Relaxed structures from a DFT study of interstitial H near the interface of HfO2/SiO2 on Si0.75Ge0.25(001) strained to Si

They can include metastable forms and reference structures, such as a clean host or a free molecule. Learned potentials proposed many of the starting structures, and made any amorphous part.

A periodic cell (Ge44H9Hf66O260Si200, charge +1), relaxed in HSE06:
579
Lattice="10.8885 10.8885 0 -10.8885 10.8885 0 1.0626 -0.3853 38.1647" pbc="T T T"
O -8.053 13.654 0.105
O 2.835 13.654 0.104
O -2.579 8.139 0.153
Si -1.418 9.274 0.206
Si -6.851 14.75 0.231
Si 4.037 14.751 0.231
O -2.58 19.027 0.154
Si -1.418 20.161 0.208
Si 1.589 1.748 0.334
Si 1.992 7.067 0.294
Si -6.83 9.396 0.28
Si 4.061 9.396 0.284
Si 1.589 12.637 0.334
Si 1.99 17.954 0.293
Si -3.689 6.987 0.405
Si -3.689 17.875 0.407
Si -1.762 3.57 0.498
Si -3.4 12.693 0.499
Si 7.487 12.692 0.501
Si -1.761 14.459 0.496
Si 0.24 8.145 1.504
Ge -8.07 10.949 1.548
Ge 2.818 10.949 1.55
Si 0.239 19.032 1.506
Si 3.055 5.508 1.639
Ge -5.311 8.188 1.628
Ge 5.578 8.187 1.633
Si -2.387 10.941 1.637
Si 8.501 10.94 1.641
Si -5.221 13.668 1.619
Si 5.666 13.669 1.62
Si 3.054 16.397 1.639
Ge -2.594 5.392 1.739
Ge -2.593 16.279 1.74
Ge 0.054 2.76 1.766
Ge 0.053 13.649 1.765
Si -6.603 12.265 2.933
Si 4.285 12.266 2.936
Ge 1.54 4.22 2.994
Si -1.085 6.792 2.953
Si -9.382 9.53 2.97
Si 1.506 9.531 2.971
Ge -3.887 9.622 2.965
Ge 7.003 9.62 2.971
Ge 1.538 15.109 2.993
Si -1.084 17.679 2.954
Si -3.988 4.103 3.137
Si -6.567 6.811 3.103
Si 4.322 6.809 3.105
Si -3.988 14.989 3.136
Si -1.134 1.297 3.172
Si -1.135 12.185 3.171
Ge -2.498 8.164 4.332
Ge -7.968 13.628 4.345
Ge 2.917 13.629 4.347
Ge -2.495 19.048 4.337
Si -2.556 2.723 4.419
Si 0.184 5.513 4.432
Si -7.99 8.207 4.363
Si 2.897 8.206 4.363
Si -5.291 10.936 4.37
Si 5.597 10.937 4.373
Si -2.557 13.608 4.42
Si 0.183 16.4 4.434
Si -5.255 5.484 4.511
Si 5.634 5.479 4.512
Si -10.641 10.85 4.468
Si 0.244 10.85 4.468
Si 1.55 6.861 5.742
Si -3.928 12.262 5.741
Si 6.96 12.267 5.741
Si 1.552 17.749 5.741
Si 1.577 1.376 5.793
Si -1.172 4.105 5.77
Si 4.242 4.109 5.773
Si -3.863 6.846 5.81
Si 7.028 6.836 5.813
Si -1.166 9.525 5.759
Si 9.729 9.522 5.76
Si -6.618 9.557 5.758
Si 4.266 9.556 5.758
Si 1.571 12.266 5.793
Si -1.172 14.989 5.771
Si 4.239 15.003 5.771
Si 0.198 2.743 7.144
Ge 2.886 5.483 7.146
Si 5.639 8.201 7.15
Ge -2.551 10.896 7.123
Ge 8.343 10.899 7.116
Ge -5.294 13.608 7.133
Ge 5.595 13.618 7.13
Si -2.497 5.49 7.154
Si -5.247 8.207 7.156
Ge 0.158 8.152 7.156
Si -7.935 10.94 7.156
Si 2.944 10.938 7.154
Si 0.191 13.629 7.152
Si -2.498 16.364 7.162
Ge 2.888 16.377 7.15
Ge 0.169 19.044 7.159
Si -1.165 1.379 8.498
Ge -3.917 4.149 8.514
Si 1.524 4.113 8.538
Si -6.589 6.829 8.526
Si 4.3 6.821 8.52
Si 6.989 9.546 8.537
Ge -9.331 9.576 8.527
Ge 1.536 9.582 8.521
Si -1.173 12.265 8.508
Ge -3.908 15.008 8.526
Si 1.522 15.003 8.537
Si -1.185 6.807 8.588
Si -3.899 9.547 8.553
Si -6.611 12.266 8.579
Si 4.268 12.272 8.566
Si -1.177 17.69 8.581
Ge -2.537 2.736 9.902
Si 2.928 2.801 9.89
Si -5.28 5.487 9.932
Si 0.186 5.452 9.938
Si 5.604 5.463 9.921
Ge -7.938 8.185 9.944
Si -2.55 8.192 9.931
Ge 2.924 8.17 9.918
Si 8.343 8.194 9.912
Si -5.215 10.926 9.931
Si 0.117 10.899 9.897
Si 5.67 10.927 9.905
Si 11.028 10.909 9.884
Ge -2.551 13.589 9.941
Si 2.925 13.691 9.888
Si 0.19 16.344 9.943
Si 1.537 1.402 11.119
Si 1.521 12.295 11.108
Si 6.979 6.817 11.235
Si 4.321 9.577 11.233
Si -1.205 4.121 11.274
Si 4.286 4.12 11.349
Si -3.925 6.84 11.272
Si 1.533 6.814 11.314
Si 9.689 9.549 11.306
Si -6.526 9.562 11.281
Si -1.222 9.555 11.339
Si 6.969 12.29 11.329
Si -1.2 15.002 11.27
Si 4.281 15.021 11.338
Si 1.546 17.705 11.316
Si -3.908 12.242 11.399
Ge 0.152 2.66 12.532
Ge -7.943 11.002 12.493
Ge 2.913 10.992 12.482
Ge 0.149 13.547 12.54
Ge -2.581 5.481 12.677
Si 2.937 5.532 12.69
Ge 5.592 8.119 12.655
Ge -5.216 8.195 12.748
Si 0.17 8.182 12.664
Si 8.369 10.961 12.688
Si 5.641 13.648 12.738
Ge -2.589 16.354 12.672
Si 2.96 16.44 12.7
Si 0.203 19.101 12.665
Si -2.575 10.869 12.797
Si -5.255 13.633 12.764
Ge 1.537 4.072 13.884
Si -9.246 9.604 13.87
Si 1.597 9.601 13.857
Ge 1.547 14.971 13.868
Ge 6.77 9.753 14.01
Si 4.229 12.261 14.017
Si -1.135 17.713 14.02
Si -1.176 6.852 14.063
Si -6.626 12.225 14.069
Si -1.143 12.211 14.06
Si 9.761 12.215 14.071
Si 6.963 14.999 14.148
Si -6.664 6.918 14.186
Si 4.185 6.911 14.181
Si -3.926 15.003 14.162
Ge -3.867 9.523 14.349
Si 2.615 2.499 15.234
Si -0.006 5.216 15.218
H 7.893 9.131 15.236
Si 2.605 13.403 15.229
Si 0.012 16.089 15.222
Si 0.538 0.166 15.302
Si -2.209 2.972 15.314
Si -7.635 8.775 15.345
Si 3.2 8.776 15.334
Si 0.519 11.07 15.299
Si -2.202 13.856 15.321
Si 5.821 5.789 15.434
Si -5.845 10.429 15.387
Si 4.944 10.473 15.371
Si -5.063 5.755 15.454
Si -2.653 7.827 15.632
O 1.534 1.382 15.741
O 1.545 12.268 15.721
Si -2.506 18.572 15.709
O -1.107 4.107 15.771
O 6.997 6.885 15.794
O -1.111 15.008 15.778
O -3.842 6.747 15.881
H 0.756 5.824 16.327
H 0.754 16.719 16.332
O 3.054 3.301 16.571
O 8.156 13.081 16.647
O 3.066 14.163 16.579
O 0.291 10.251 16.703
H 5.384 10.868 16.736
O -2.721 13.082 16.659
O 0.295 21.107 16.697
O 2.454 8.655 16.811
H -5.609 10.859 16.794
O 2.477 19.539 16.814
O 5.167 5.449 16.879
O 5.125 16.266 16.872
O -2.002 8.058 17.121
O -1.94 18.831 17.193
Si 1.257 9.363 17.681
Si 1.293 20.257 17.682
O -4.395 14.453 18.036
Si 2.596 3.395 18.119
Si 2.613 14.228 18.131
O 6.484 14.417 18.066
O 1.077 3.997 18.229
O -0.858 5.903 18.166
Si -3.024 13.599 18.165
Si 7.87 13.588 18.16
O 1.091 14.814 18.248
O -0.757 16.761 18.226
Si 5.336 4.664 18.277
Si 5.327 15.52 18.284
Si -1.112 7.489 18.364
O 0.317 8.243 18.36
Si -1.019 18.333 18.448
O 0.373 19.141 18.408
O -1.649 3.454 18.624
O -1.648 14.339 18.64
O 2.7 12.749 18.741
O 3.841 4.237 18.76
Si -0.384 4.484 18.811
O 1.948 10.249 18.838
O -8.907 10.293 18.808
O -8.205 12.817 18.757
O 3.843 15.072 18.788
Si -0.348 15.317 18.852
O -3.446 12.395 19.126
O 7.481 12.359 19.108
O -4.94 5.561 19.45
O 5.963 5.572 19.458
Si 2.067 11.624 19.696
Si -8.815 11.658 19.684
O -1.88 7.74 19.792
O -1.828 18.594 19.839
O 0.566 1.261 20.048
O -4.222 10.07 20.133
O 6.683 10.051 20.135
O 0.571 12.152 20.062
O -0.175 4.709 20.38
Si -3.358 11.429 20.41
Si 7.543 11.416 20.41
O -0.143 15.537 20.42
O -1.76 11.148 20.584
O 9.137 11.133 20.607
Si -4.507 5.181 20.969
O 2.93 11.441 21.037
O -7.953 11.463 21.024
Si -4.5 16.071 20.978
Si -0.491 1.022 21.22
O -3.068 4.52 21.24
Si -0.501 11.907 21.222
O -3.06 15.414 21.247
Si -1.695 7.978 21.39
Si -1.681 18.859 21.436
Hf -4.893 8.792 21.462
Hf 6.001 8.787 21.473
O -5.612 15.047 21.595
O 5.272 15.05 21.597
O -4.508 6.654 21.664
O 6.385 6.652 21.678
O 3.247 5.754 21.832
O -0.528 8.932 21.766
O -3.81 12.084 21.804
O 7.073 12.081 21.793
O 3.237 16.641 21.836
O -0.531 19.834 21.803
Hf -1.182 4.453 21.996
O -6.735 8.218 22.031
O 4.156 8.218 22.034
Hf -1.184 15.326 22.023
O -0.856 2.403 22.059
O -0.866 13.281 22.074
O -1.578 6.563 22.23
O 7.854 8.545 22.226
O -3.037 8.554 22.205
O 2.855 3.141 22.328
O 1.559 7.699 22.309
O 2.855 14.024 22.336
O -1.562 17.446 22.271
O 1.558 18.594 22.316
Si 3.886 4.365 22.358
Si 3.881 15.253 22.36
O 0.17 0.276 22.497
Si 3.018 7.184 22.533
O 0.145 11.151 22.5
Si 3.016 18.074 22.534
O -5.476 10.252 22.742
O 5.413 10.251 22.743
Hf -7.749 11.922 22.94
Hf 3.138 11.915 22.95
O 0.387 4.798 23.311
Hf 0.698 9.223 23.292
O 0.386 15.681 23.325
Hf 0.709 20.123 23.309
O 2.594 9.947 23.449
O -8.284 9.955 23.446
Hf -3.314 6.631 23.493
Hf -3.316 17.514 23.513
Hf -4.31 11.727 23.694
Hf 6.582 11.728 23.69
O -5.997 12.818 23.738
O 4.895 12.818 23.738
O 1.588 1.817 23.886
O 1.581 12.698 23.883
O 3.838 4.595 24.011
O -4.42 5.004 23.987
O 3.837 15.484 24.014
O -4.423 15.886 23.992
Hf -0.45 1.539 24.116
O -2.036 4.857 24.105
Hf -0.454 12.417 24.124
O -2.038 15.739 24.125
O 3.349 7.207 24.205
O -5.01 7.603 24.208
O 5.876 7.601 24.216
O -2.485 12.862 24.174
O 8.406 12.866 24.163
O 3.351 18.097 24.206
Hf 1.842 3.826 24.341
Hf -6.444 9.189 24.296
Hf 4.441 9.188 24.297
Hf 1.842 14.708 24.347
O 0.572 7.818 24.821
O 0.576 18.71 24.83
Hf -0.467 6.024 24.895
O -2.161 7.432 24.947
O -0.249 10.596 24.9
O 10.643 10.607 24.898
Hf -0.465 16.915 24.901
O -2.16 18.322 24.958
O -4.67 10.147 25.059
O 6.218 10.149 25.058
Hf 5.035 5.907 25.158
O -7.178 11.213 25.233
O 3.709 11.213 25.225
Hf -3.397 14.484 25.188
Hf 7.496 14.489 25.178
Hf 5.039 16.799 25.153
O 0.113 3.059 25.421
O 0.116 13.94 25.426
O 1.373 5.476 25.62
O 1.375 16.364 25.624
O -4.32 12.556 25.695
O 6.576 12.558 25.69
Hf -6.358 13.068 25.874
Hf 4.538 13.069 25.872
O 2.71 3.002 26.056
O 2.714 13.883 26.057
O -5.311 14.887 26.098
O 5.583 14.888 26.091
Hf 2.152 7.309 26.175
O -7.182 8.768 26.192
O 3.705 8.767 26.191
Hf 2.156 18.196 26.179
O -4.193 6.259 26.49
O 6.697 6.256 26.491
O 3.749 6.019 26.673
O -2.284 9.757 26.685
O 8.608 9.759 26.686
O 3.754 16.906 26.672
O -1.104 5.987 26.77
O -1.101 16.875 26.776
Hf -2.59 7.571 26.947
Hf -4.066 10.633 26.923
Hf 6.826 10.634 26.92
O 1.456 0.766 27.02
Hf 8.299 7.572 26.956
O 1.278 9.11 27.035
Hf -0.366 10.415 26.956
Hf 10.526 10.421 26.955
O 1.453 11.65 27.02
O 1.278 20.001 27.038
O -2.905 3.745 27.072
Hf -7.873 10.462 27.079
Hf 3.015 10.463 27.075
O -2.908 14.632 27.08
O -0.961 1.449 27.204
O -0.964 12.332 27.206
Hf 0.934 2.703 27.324
Hf 0.933 13.587 27.328
O -6.201 11.779 27.514
O 4.691 11.775 27.508
O -4.387 8.811 27.726
O 6.505 8.812 27.725
Hf -4.38 4.909 28.059
Hf -4.381 15.798 28.066
O 1.937 6.89 28.23
O -0.915 7.925 28.182
O 1.942 17.78 28.232
O -0.917 18.811 28.19
O -3.631 12.017 28.348
O 7.258 12.018 28.346
O -0.505 3.904 28.364
O -0.506 14.789 28.367
O 2.239 3.774 28.483
Hf -2.019 13.374 28.545
Hf 8.87 13.377 28.543
O 2.239 14.661 28.483
O -5.984 14.561 28.635
O 4.907 14.557 28.626
Hf 3.375 5.458 28.657
O -2.866 6.165 28.707
Hf 3.377 16.345 28.656
O -2.867 17.053 28.712
Hf -0.934 5.848 28.91
Hf -0.934 16.733 28.914
O -5.673 6.385 29.01
O 5.213 6.388 29.009
O -8.121 9.708 29.039
O 2.768 9.708 29.035
O -0.27 10.317 29.033
O 10.619 10.318 29.031
Hf 0.83 8.5 29.139
Hf 0.829 19.388 29.14
Hf -5.297 12.761 29.366
Hf 5.593 12.761 29.364
O 0.916 1.858 29.521
O 0.917 12.744 29.52
Hf -5.123 8.322 29.555
Hf 5.765 8.325 29.554
O -3.594 14.342 29.573
O 7.294 14.344 29.57
O -5.487 10.473 29.81
O 5.4 10.474 29.809
O -7.161 12.387 30.063
O 3.728 12.387 30.059
O 0.172 6.927 30.275
O 0.176 17.812 30.276
Hf 2.351 2.958 30.365
O -1.625 12.748 30.434
O 9.262 12.749 30.431
Hf 2.351 13.846 30.366
O 2.888 5.095 30.539
O -3.511 8.206 30.537
O 7.376 8.208 30.537
O 2.892 15.981 30.538
Hf -7.28 10.357 30.686
Hf 3.606 10.357 30.684
Hf 0 11.361 30.746
Hf 10.888 11.362 30.745
O -1.35 4.637 30.914
O -1.35 15.526 30.916
O 0.901 9.347 31.046
O 0.895 20.235 31.047
O -6.478 8.471 31.059
O 4.409 8.473 31.058
O -5.037 13.371 31.408
O 5.851 13.373 31.405
Hf -2.964 14.116 31.563
Hf 7.925 14.117 31.56
O 1.942 0.834 31.762
O 1.059 3.674 31.826
O 1.944 11.725 31.761
O 1.059 14.563 31.825
Si -0.309 4.483 32.128
Si -3.177 8.397 32.102
Si 7.711 8.398 32.102
Si -0.309 15.371 32.13
O 3.506 3.376 32.223
O -3.819 4.911 32.244
O 3.505 14.263 32.224
O -3.819 15.799 32.245
Hf 0.269 7.852 32.301
Hf 0.268 18.74 32.303
O 2.395 7.203 32.422
O -1.719 7.834 32.362
O -1.012 10.973 32.44
O 9.876 10.976 32.44
O 2.395 18.09 32.422
O -1.72 18.721 32.361
O -3.425 9.94 32.486
O 7.464 9.94 32.486
Hf 2.513 5.176 32.617
Hf 2.513 16.064 32.617
Si -6.064 13.476 32.673
Si 4.826 13.476 32.672
O 0.35 5.799 32.776
O -3.076 12.583 32.798
O 7.81 12.584 32.797
O 0.35 16.687 32.778
O -4.384 7.579 32.915
O 6.503 7.579 32.915
O -7.677 9.829 32.862
O 3.212 9.83 32.861
O -6.642 11.998 33.043
O 4.249 11.997 33.042
O 4.728 5.942 33.104
Hf -6.835 7.942 33.123
Hf 4.054 7.943 33.122
Si -2.479 11.123 33.089
Si 8.408 11.125 33.088
O 4.729 16.83 33.104
O -1.12 3.573 33.236
Si -4.513 5.93 33.249
Si 6.375 5.93 33.25
Si -8.149 11.351 33.151
Si 2.742 11.352 33.15
O -1.12 14.461 33.237
O -5.466 14.19 34.011
O 5.424 14.19 34.011
O 0.296 8.704 34.095
O 0.295 19.592 34.096
O 1.915 0.773 34.465
O 1.916 11.663 34.464
O 2.436 5.19 34.579
O 2.436 16.078 34.579
O -3.704 5.833 34.663
O -2.628 10.941 34.712
O 8.26 10.943 34.712
O -3.706 16.722 34.664
Si -0.911 3.419 34.893
Si -0.911 14.307 34.894
O 3.417 7.599 34.979
O 3.417 18.486 34.98
O 0.614 2.871 35.239
O 0.614 13.759 35.24
O -1.264 4.893 35.436
O -1.628 7.449 35.41
O -2.097 13.373 35.43
O 8.792 13.375 35.43
O -1.266 15.781 35.437
O -1.629 18.337 35.411
O 3.48 2.519 35.496
Si -0.134 8.124 35.525
O 3.48 13.408 35.496
Si -5.785 13.665 35.535
Si 5.104 13.666 35.535
Si -0.135 19.011 35.526
Si 1.949 1.943 35.593
Si -2.405 6.046 35.62
Si 2.439 6.44 35.597
Si 1.949 12.832 35.593
Si -2.406 16.935 35.622
Si 2.438 17.327 35.597
Si -3.089 12.115 35.717
Si 7.8 12.116 35.718
O -4.699 12.442 35.665
O 6.19 12.443 35.666
O 0.935 6.971 35.887
O 0.935 17.859 35.887
O -0.083 9.194 36.779
O -5.455 14.654 36.793
O 5.433 14.654 36.793
O -0.082 20.081 36.78
O 1.859 1.246 37.052
O 2.84 5.867 37.07
O -3.025 5.981 37.119
O 1.86 12.134 37.051
O 2.838 16.753 37.069
O -3.026 16.87 37.121
H -5.121 9.586 37.238
H 5.772 9.587 37.243
O -2.787 11.656 37.227
O 8.103 11.657 37.227
H -0.205 3.627 37.347
H -0.203 14.518 37.347
O -6.884 7.916 37.981
O 4.008 7.917 37.982
